Computed values

Task: estimate the rev-vdW-DF2 result for HfTiS3Se in Cm (+1.8% shear strain between [001] and [010]).
Answer: strain energy per atom 0.656 meV atom⁻¹ and shear stress 0.880 GPa

Task: estimate the DFT-r2SCAN result for La2Pd4Al3Si in P-4m2 (+1.6% biaxial strain in the (100) plane).
Answer: strain energy per atom 4.795 meV atom⁻¹ and average in-plane stress (tensile positive) 2.587 GPa

Task: estimate the SevenNet-0 (machine-learned potential) result for tetragonal Ag₂FeCuP₂O₈ in P4̄, tetragonal (uniaxial strain ε = +1.5% along [001]) (remark: doubtful: it relaxed to a cell whose proportions differ from the given one's by over 8%).
Answer: strain energy per atom 0.049 meV atom⁻¹ and uniaxial stress (+ tensile, − compressive) 0.070 GPa

Q: What does PET-OMat-S (machine-learned potential) give for tetragonal ordered PbMgS₀.₅Se₁.₅ in P4mm, tetragonal ((110)-plane biaxial strain: +3%, cell clamped out of plane)?
A: The strain energy per atom is 13.26 meV atom⁻¹ and the average in-plane stress (tensile positive) is 2.389 GPa.

Task: estimate the SevenNet-l3i5 (machine-learned potential) result for Lu in P63/mmc (-1.5% uniaxial strain along [11-20]).
Answer: strain energy per atom 0.815 meV atom⁻¹ and uniaxial stress (+ tensile, − compressive) -0.601 GPa

Task: estimate the DFT-PBEsol result for cubic ordered Sc₀.₇₅In₀.₂₅N in Pm3̄m, cubic (+1% (001) biaxial strain).
Answer: strain energy per atom 2.715 meV atom⁻¹ and average in-plane stress (tensile positive) 3.877 GPa

Task: estimate the SevenNet-0 (machine-learned potential) result for orthorhombic ordered Sn₀.₃Ge₀.₄Si₀.₃ in Imm2, orthorhombic (+0.75% (001) biaxial strain).
Answer: strain energy per atom 0.562 meV atom⁻¹ and average in-plane stress (tensile positive) 0.447 GPa

Task: estimate the PET-OMat-S (machine-learned potential) result for MgScIr4 in F-43m (+1% uniaxial strain along [111], other dimensions held).
Answer: strain energy per atom 1.776 meV atom⁻¹ and uniaxial stress (+ tensile, − compressive) 3.353 GPa